Computed values

With r²SCAN+rVV10, we obtain for a nonpolar o-phase (Pbcn) ZrO2 (010) film with 6 layers of metal ions and vacuum on both sides (top and bottom surfaces each with 1 H2O added per 26 Å², Miller indices of the 5.0 × 5.6 × 5.2 Å cell) (remark: not checked against measurements; the Pbcn crystal isn't quite a minimum; it may have no barrier to the lower form; only metastable) a mean bond length in cation layer 1 (counted from the surface, mean of both faces) of 2.054 Å, a mean bond length in cation layer 2 (counted from the surface, mean of both faces) of 2.095 Å and a mean bond length in cation layer 3 (counted from the surface, mean of both faces) of 2.096 Å.